{"compound": "MgAu5As", "space_group": "P4/mmm", "system": "on the lattice of MgPt5As", "method": "DFT-PBEsol", "remark": "without LO-TO splitting", "highest-frequency Γ mode without LO–TO splitting [cm-1]": 302}
{"compound": "monoclinic LaLuY2O6", "space_group": "Pm", "method": "DFT-r2SCAN", "remark": "without LO-TO splitting", "highest-frequency Γ mode without LO–TO splitting [cm-1]": 585}
{"compound": "Cd5Se3Te2", "space_group": "R3m", "system": "+1.5% uniaxial strain along [0001]", "method": "bond-order (force field)", "remark": "without LO-TO splitting", "highest-frequency Γ mode without LO–TO splitting [cm-1]": 215}
{"compound": "triclinic Cd4Hg2S4TeSe", "space_group": "P1", "system": "(001) plane strained biaxially by +4.5%, remaining dimensions unchanged", "method": "DFT-r2SCAN", "remark": "without LO-TO splitting", "highest-frequency Γ mode without LO–TO splitting [cm-1]": 251}
{"compound": "tetragonal LiLa2AuO2Se2", "space_group": "P-4m2", "system": "+0.8% (001) biaxial strain", "method": "DFT-PBEsol", "remark": "without LO-TO splitting", "highest-frequency Γ mode without LO–TO splitting [cm-1]": 427}
{"compound": "rhombohedral CdGaPSe", "space_group": "R3m", "method": "GAM", "remark": "without LO-TO splitting", "highest-frequency Γ mode without LO–TO splitting [cm-1]": 296}
{"compound": "orthorhombic V2B3", "space_group": "Cmcm", "method": "PET-OMat-S (machine-learned potential)", "remark": "without LO-TO splitting", "highest-frequency Γ mode without LO–TO splitting [cm-1]": 909}
{"compound": "SrMg3SnN4", "space_group": "Cm", "system": "+1.5% biaxial strain in the (001) plane", "method": "DFT-r2SCAN", "remark": "without LO-TO splitting", "highest-frequency Γ mode without LO–TO splitting [cm-1]": 713}
{"compound": "Cd2STe", "space_group": "R3m", "method": "DFT-r2SCAN", "remark": "without LO-TO splitting", "highest-frequency Γ mode without LO–TO splitting [cm-1]": 256}
{"compound": "TlPF6", "space_group": "R-3m", "system": "+1.6% biaxial strain in the (0001) plane", "method": "DFT-PBEsol", "remark": "without LO-TO splitting", "highest-frequency Γ mode without LO–TO splitting [cm-1]": 781}
{"compound": "orthorhombic Ca3Ag2Zn", "space_group": "Cmmm", "method": "PET-MAD-S 1.6 (machine-learned potential)", "remark": "without LO-TO splitting", "highest-frequency Γ mode without LO–TO splitting [cm-1]": 181}
{"compound": "In4BPSb4", "space_group": "R3m", "method": "DFT-PBEsol", "remark": "without LO-TO splitting", "highest-frequency Γ mode without LO–TO splitting [cm-1]": 530}